According to DFT-PBE, Al3 Ga1 S6 (R3) has a lowest Γ-point phonon frequency excluding acoustic modes (imaginary reported as negative) of 108.6 cm-1.